Computed values

## tetragonal ZnNaP in #129, -3% uniaxial strain along [001]
PBE+D3 results
atomic volume: 18.0 Å³ per atom

## B2 nickel monoaluminide, +1.2% uniaxial strain along [001]
MACE-MPA-0 (machine-learned potential) results
remark: without LO-TO splitting
highest-frequency Γ mode without LO–TO splitting: 275 cm-1